Computed values

Crystal	System	Functional	Remark	ΔHf [eV per atom]
VSSe	sheet	DFT (LDA)	doubtful: it includes the strain energy of another functional's geometry	-0.8